Simulation summary

[PBEsol] Ti8AgAuGa6 (space group I4/mmm): volume = 15.4 Å³ per atom
[PBEsol] LiO2 (space group P42/mnm): density of states within about 0.2 eV of the Fermi level = 0.995 states/eV per atom, energy relative to the Pnnm structure = 208.2 meV/atom
[PBEsol] Al5SiS4 (space group I4/m), at 8 GPa: volume = 15.5 Å³ per atom
[optB86b-vdW] PuOs2Si2 (space group I4/mmm) (remark: doubtful: it includes the strain energy of another functional's geometry): formation energy = -0.58 eV per atom